[DFT (r2SCAN)] Pt5PdB2 (space group Immm, orthorhombic): elastic Debye temperature = 263.1 K
[DFT (LDA)] MgLiBN2 (space group I-4m2, tetragonal): elastic Debye temperature = 477.3 K